| formula | symmetry | functional | remark | magnetization M [μ_B/atom] |
|---|---|---|---|---|
| Ti3Zn2Ga | P4/mmm, no. 123 | r2SCAN | the magnetic order is undecided | 0.00 |
| Li2BeSiO4 | Pc | r2SCAN+rVV10 | - | 0.00 |
| As2Se5 | Fdd2 | r2SCAN | - | 0.00 |
| C6H3O4N2Cl | P21/c, no. 14 | r2SCAN+rVV10 | - | 0.00 |
| CaCo2As2 | I4/mmm, no. 139 | r2SCAN | - | 0.33 |
| LiAu2Cd | I-4m2 | r2SCAN | - | 0.00 |
| Fe2Co2Al | R-3m, no. 166 | r2SCAN+rVV10 | - | 1.69 |
| CsNaPbO3 | C2/c | r2SCAN+rVV10 | - | 0.00 |